Simulation summary

At the r²SCAN level, monoclinic Ge3 O8 Zn2 (space group C2/m) shows an average ε<sub>∞</sub> of 3.729 and a static refractive index n(0) averaged over directions of 1.931. According to r²SCAN, monoclinic ordered Mg<sub>0.5</sub>Hg<sub>0.25</sub>Zn<sub>0.25</sub>Te<sub>0.75</sub>Se<sub>0.25</sub> (space group Pm) (remark: doubtful) has an average ε<sub>∞</sub> of 6.843 and a static refractive index n(0) averaged over directions of 2.616. At the PBEsol level, trigonal As1 H1 K1 Na1 (space group P3m1) (remark: doubtful) shows an average ε<sub>∞</sub> of 5.622 and a static refractive index n(0) averaged over directions of 2.371. According to AM05, spinel CdAl<sub>2</sub>O<sub>4</sub> has an average ε<sub>∞</sub> of 3.696, a static refractive index n(0) averaged over directions of 1.923 and a birefringence (n<sub>e</sub> − n<sub>o</sub>) of 0.000.